Calculated properties

TiMoN2 (titanium molybdenum nitride) in P-6m2, (20-21) slab | r²SCAN | surface energy σ 2.52 J/m^2
(1 1 0)-oriented rubidium tetraperoxotantalate surface in I-42m | r²SCAN (remark: may be polar) | surface energy σ 0.52 J/m^2
Hf2CoIn in C2/m, (100) surface, no spin | r2SCAN+rVV10 | surface energy σ 1.98 J/m^2
CsDySiS4 in P212121, (001) surface | r²SCAN | surface energy σ 0.16 J/m^2
CsI3 in Pnma, (001) surface | r2SCAN+rVV10 | surface energy σ 0.18 J/m^2
BaPd3Ag2 in P6/mmm, (21-31) surface | r²SCAN | surface energy σ 1.10 J/m^2
Ta4Ni2N (tantalum nickel nitride) in Fd-3m, (1 1 0) slab, no spin | r²SCAN | surface energy σ 3.06 J/m^2
Cu3AlSe4 (copper aluminum selenide) in I-42m, (1 1 0) slab | r2SCAN+rVV10 | surface energy σ 0.63 J/m^2
YGaGe in P63/mmc, (11-20) surface | r²SCAN | surface energy σ 0.67 J/m^2
(1 0 0)-oriented yttrium dodecaboride surface in Fm-3m | r2SCAN+rVV10 | surface energy σ 2.98 J/m^2
ThCoGa in P-62m, (10-10) surface, no spin | r²SCAN | surface energy σ 1.47 J/m^2
Nd8Cr7IrO24 (neodymium chromium iridium oxide) in P-1, (1 -1 0) slab | r2SCAN+U | surface energy σ 1.71 J/m^2
(1 0 0)-oriented L10 CoPt surface in P4/mmm | r2SCAN+rVV10 | surface energy σ 2.61 J/m^2
Sn3Te4 (tin telluride) in R-3m, (0001) slab | r2SCAN+rVV10 | surface energy σ 0.17 J/m^2
SrCu4As2 (strontium copper arsenide) in R-3m, (10-17) slab | GGA-PBEsol | surface energy σ 0.90 J/m^2
Ti3Fe2Si3 (titanium iron silicide) in P63/mcm, (0001) slab | r²SCAN | surface energy σ 2.09 J/m^2